Q: What does r²SCAN+rVV10 give for the reaction Zn-O + HF → Zn-F + H-O of one molecule with one Zn-O bond in amorphous phase of InGaZnO4 (at one 1.99 Å bond picked for a low product, with the attacked Zn bonded to 4 O, and the leaving O to 1 Ga, 1 Zn and 1 In at angles of 100° and 116° to the bond, in the product) (remark: a learned potential made the glass; other bonds change too; the molecule falls apart with no barrier)?
A: The Zn···O separation of the attacked centre and the leaving atom is 3.37 Å, the separation between the Zn under attack and the incoming molecule's F is 1.97 Å, the internuclear distance r from the transferred H to the F of the attacking molecule is 1.50 Å and the distance between the leaving O and the transferred H is 0.98 Å.